Simulation summary

At the r²SCAN level, Ni4CaGe2 (No. 136) shows a magnetic moment of 0.00 Bohr magnetons per atom.

At the r²SCAN level, EuRhIn2 (Cmcm) shows an E_f of -0.66 eV/atom.

At the PBEsol level, TiRe4OsN2 (P3m1) shows a magnetic moment of 0.00 Bohr magnetons per atom.

At the PBE level, a (0001)-oriented surface of Re3W9Hf4Y2 (No. 164) shows a work function Φ of 2.66 eV.

At the r²SCAN level, WS2 co-doped with 10^18 cm⁻³ As and 10^19.3 cm⁻³ Cl and grown at 650 °C with an anion share of 0.3 shows a log10 hole carrier concentration (cm-3) of 0.7752 and a supersaturation (μ − μ_sat) of 0.972 eV.

According to PBEsol, Si: the Si(001) surface with 1 Al and 2 O added, structure 3c1be5 has an E − E_initial of 0.16 eV.

At the HSE06+D3 level, Bi2LiKO6 (No. 162) shows an average volume per atom of 15.9 A^3/atom.

At the PBEsol level, {Ca8Y4}[Hf8](Al12)O48 (dopant: Ce) shows a host lattice constant of 12.407 Å.

According to r²SCAN+rVV10, PtBa2K (No. 156) has an average volume per atom of 52.6 A^3/atom.

At the HSE06 level, ScSBr (No. 59) shows a calculated direct gap E_g^dir of 3.13 eV.

At the r²SCAN+rVV10 level, the (10-11) surface of RbCoS2 (R-3m) (no spin) shows an E_surf of 0.51 J/m^2.

At the r²SCAN+rVV10 level, spinel Rh2MgO4 (No. 227) shows an E_f of -1.53 eV/atom.

At the r²SCAN+rVV10 level, Be2BaO3 (No. 146) shows an E_f of -2.95 eV/atom.

At the r²SCAN+D4 level, GaAlS3 (Pnma) shows an average volume per atom of 20.0 A^3/atom.

At the r²SCAN+rVV10 level, In2Zn3Se6 (No. 146) shows a D_calc of 5.39 g cm⁻³, a formation energy with respect to competing phases of 19 meV atom⁻¹ and a crystal binding energy relative to isolated atoms of 3.17 eV/atom.

At the r²SCAN+rVV10 level, Cs2PbB6O12 (R-3) shows a formation energy with respect to competing phases of 24 meV atom⁻¹.